{"formula": "HfZr2", "sg": "No. 189", "xc": "DFT (r2SCAN)", "λ at the reflectance dip [nm]": 720, "R_min at the reflectivity dip [%]": 58}
{"formula": "TaSe2S", "sg": "No. 63", "xc": "r²SCAN+rVV10", "λ at the reflectance dip [nm]": 580, "R_min at the reflectivity dip [%]": 29}